Computed values

formula, symmetry, system, method, volume [Å^3/atom]
PtNi₃Si₄, No. 6, +0.5% (001) biaxial strain, GGA-PBEsol, 13
In3GaTeSe3, P3m1, -1.2% biaxial strain in the (0001) plane, PBE+D3(BJ), 29